DFT results

intermetallic TaPd$_{5}$Al$_{4}$(101) surface [P4/mmm, no. 123], 5.8 Å thick; PBEsol; density of states within about 0.2 eV of the Fermi energy 0.543 states/eV per atom
intermetallic Mg$_{2}$ScSn$_{3}$(010) surface [Cmmm, no. 65], 7.1 Å thick; r²SCAN; density of states within about 0.2 eV of the Fermi energy 0.371 states/eV per atom
intermetallic Ni$_{2}$CuSn$_{4}$(10$\bar{1}$1) surface [R$\bar{3}$m, no. 166], 7.1 Å thick; PBEsol; density of states within about 0.2 eV of the Fermi energy 0.465 states/eV per atom
intermetallic Ag$_{3}$Al$_{7}$(110) surface [C2/m, no. 12], 11.5 Å thick; HSE06; density of states within about 0.2 eV of the Fermi energy 0.310 states/eV per atom